DFT results

Na2GeBr4 in Cmmm; r²SCAN; V/N: 29.5 Å3/atom
HfV3Si2C6 in P3m1; MACE-MPA-0 (machine-learned potential) (remark: without LO-TO splitting); highest-frequency Γ mode without LO–TO splitting: 626 cm-1
Ta5V in P4/mmm, +3% uniaxial strain along [110]; rev-vdW-DF2; lowest zone-center optical phonon frequency (negative if imaginary): 50.32 cm-1
GdAgO2 in R-3m; DD-RSH-CAM; maximum site-projected spin moment: 6.985 μ_B
Zr2Fe2Sn in Cmmm; GGA-PBEsol; lowest zone-center optical phonon frequency (negative if imaginary): 110.6 cm-1
BaPdSiGe2 in I4mm, +3% biaxial strain in the (100) plane; r2SCAN+SOC; V/N: 21.7 Å3/atom
HgCuSTe in R3m; GGA-PBEsol; electronic density of states near the Fermi level (within about 0.2 eV): 0.578 states/eV per atom
MgO in I4/m; DD-RSH-CAM; theoretical energy gap: 7.29 eV [experimental value: MgO (rock-salt, Fm-3m): band gap 8.0 eV (approximate value)]
Z-phase TaCrN; HSE; ΔEf: -0.55 eV per atom
Ag2CdI4 in P-42m; HSE; theoretical minimum direct band gap: 2.858 eV
Li7TaO6 in R3, +2.4% uniaxial strain along [0001], other dimensions held; GGA-PBEsol (remark: without LO-TO splitting); highest-frequency Γ mode without LO–TO splitting: 726 cm-1
MgBeCd4Se2Te4 in C2, +1% uniaxial strain along [010]; GGA-PBEsol (remark: doubtful); static εr: 10.9
SnS2 in R-3m; N12-SX; theoretical minimum direct band gap: 2.548 eV [experimental value: SnS2 (CdI2 type, P-3m1): smallest direct gap 2.88 eV (single crystal, forbidden direct transitions, optical absorption)]
K2BaSnI6 in R3, +1.6% uniaxial strain along [11-20]; HSE; theoretical energy gap: 3.61 eV
SrGaN in P4/nmm; RPA@r2SCAN; ΔEf: -0.67 eV per atom
LiMgVO4 in Cmcm; GGA-PBEsol; ΔEf: -2.60 eV per atom